Simulation summary

We ran r2SCAN+rVV10 on monoclinic RbKCrCl₄ (P2₁, No. 4) and found that its calculated energy gap is 1.84 eV. We ran hybrid DFT (HSE06) on tetragonal ordered Cd₀.₅Zn₀.₅Te (I4̄2d, No. 122) and found that its calculated energy gap is 1.81 eV. We ran hybrid DFT (HSE06) on monoclinic caesium tin iodide (C2/m, No. 12) and found that its calculated energy gap is 2.59 eV. When orthorhombic sodium ferrate(V) (Pmn2₁, No. 31) is calculated with r2SCAN+U, the calculated energy gap is 0.96 eV. When monoclinic OsSbP (P2₁/c, No. 14) is calculated with hybrid DFT (HSE06), the calculated energy gap is 0.94 eV. When La6NiI10 (P-1) is calculated with hybrid DFT (HSE06), the calculated energy gap is 0.34 eV. We ran r2SCAN+rVV10 on monoclinic LiMoCl₄ (P2/c, No. 13) and found that its calculated energy gap is 2.44 eV. When monoclinic SrCaCrTcO₆ (P2₁, No. 4) is calculated with DFT (r2SCAN), the calculated energy gap is 0.00 eV.